Simulation summary

When Sc2Pd3Al in P-3m1 is calculated with DFT-r2SCAN, the DOS(EF) is 0.54 per eV per atom.